DFT results

Within DD-r2SCAN, Ta(Si) in β-silicon nitride (μ_tot(q = 0) = 1 μB, μ_tot(q = -1) = 0 μB) (remark: the spin is unsure) is found to have a (0/−1) level relative to the valence band maximum of 4.99 eV and a (0/−1) level's depth below the conduction band minimum of 1.96 eV.

Within dielectric-dependent range-separated hybrid r2SCAN, substitutional Zr on the W site with an adjacent H adatom in freestanding single-layer 2H-WSe2 (remark: the same atoms are lower as another defect; such values missed their lab check) is found to have a (0/−1) level relative to the valence band maximum of 0.93 eV, a (0/−1) level's depth below the conduction band minimum of 1.65 eV and a vacuum-aligned ε(0/-1) of -4.84 eV.

Pd on Zr's site in ZrO2 (space group P42/nmc) was studied in DD-RSH-CAM (remark: less sure for a partly filled d or f shell; an unsure finite-size correction), where its (+6/+2) level relative to the valence band maximum equals 1.59 eV and its (+6/+2) level's depth below the conduction band minimum equals 5.08 eV.

Pt(Si) in c-silicon was studied in G0W0@r2SCAN + r2SCAN relaxation energies (remark: spin-orbit coupling matters here, and is left out; less sure for a partly filled d or f shell; a charge may not be stable; not converged with the cell's size; not checked against measurements), where its (+2/+1) level relative to the valence band maximum equals -0.01 eV. Measurements on Si (Fd-3m) find a defect level above the valence band of 0.08 eV (single crystal, for Pt, double donor, substitutional, average of measurements, DLTS).

B(i) in baddeleyite-type hafnium oxide (overall spin moment 1 μB when the defect charge is +2, 0 μB when it is +1, metastable arrangement when it is +2) was studied in HISS (remark: one charge is never the lowest (negative U); this method missed its lab check), where its (+2/+1) level relative to the valence band maximum equals 3.65 eV and its (+2/+1) level's depth below the conduction band minimum equals 2.93 eV.

Within r2SCAN+rVV10, the Nb_W defect in freestanding single-layer 2H-WS2 at +2% biaxial strain (remark: such values missed their lab check) is found to have a (+1/0) level relative to the valence band maximum of -0.29 eV, a (+1/0) level's depth below the conduction band minimum of 1.76 eV, a vacuum-aligned ε(+1/0) of -6.10 eV, a (0/−1) level relative to the valence band maximum of 0.51 eV, a (0/−1) level's depth below the conduction band minimum of 0.96 eV and a vacuum-aligned ε(0/-1) of -5.31 eV.

Within hybrid DFT (HSE06), C on Zr's site in HfZrO4 (space group Cmmm) (remark: the carriers may be the host's own; a charge may not be stable; the host's gap may be too narrow) is found to have a (+4/0) level relative to the valence band maximum of 0.96 eV and a (+4/0) level's depth below the conduction band minimum of 4.35 eV.

V(Al) in alpha-alumina (μ_tot(q = 0) = 3 μB, μ_tot(q = -1) = 2 μB) was studied in DD-r2SCAN (remark: the spin is unsure), where its (0/−1) level relative to the valence band maximum equals 2.60 eV and its (0/−1) level's depth below the conduction band minimum equals 7.55 eV.

Within r2SCAN+rVV10, indium adatom on free-standing single-layer 1T-HfS2 (remark: the carrier is lower when delocalised; such values missed their lab check) is found to have a (+2/+1) level relative to the valence band maximum of -0.71 eV, a (+2/+1) level's depth below the conduction band minimum of 2.33 eV and a vacuum-aligned ε(+2/+1) of -7.42 eV.

Y(C) in 4H-silicon carbide (site 2a, first coordination shell 4 × Si, average site–Si distance 1.89 Å) was studied in hybrid DFT (HSE06) (remark: a charge may not be stable; an unsure finite-size correction; the host's gap may be too narrow; not checked against measurements), where its (+5/+4) level relative to the valence band maximum equals 0.02 eV and its (+5/+4) level's depth below the conduction band minimum equals 3.12 eV.

substitutional N on the S site in a freestanding puckered GeS monolayer was studied in dielectric-dependent range-separated hybrid r2SCAN (remark: such values missed their lab check), where its (+1/0) level relative to the valence band maximum equals 0.59 eV, its (+1/0) level's depth below the conduction band minimum equals 2.87 eV, its vacuum-aligned ε(+1/0) equals -5.55 eV, its (0/−1) level relative to the valence band maximum equals 1.46 eV, its (0/−1) level's depth below the conduction band minimum equals 2.00 eV and its vacuum-aligned ε(0/-1) equals -4.69 eV.

N on O's site in amorphous InGaZnO4 (cooled at 270 K/ps) (at an O site originally bonded to Ga at 1.82 Å, In at 2.13 Å, In at 2.18 Å) was studied in hybrid DFT (HSE06) (remark: a learned potential made the glass; not checked against measurements, and a related check on crystals missed; one site in one model), where its (+1/−1) level relative to the valence band maximum equals 1.62 eV.